{"formula": "Na3Be3GeAs2", "sg": "P-62m", "xc": "r2SCAN", "formation enthalpy [eV/atom]": -0.3}